Simulation summary

compound	space group	system	method	remark	hole mass (harmonic mean over directions) [m_e]
AlB2N3	I-4m2	-0.5% biaxial strain in the (100) plane	PBEsol	doubtful	0.803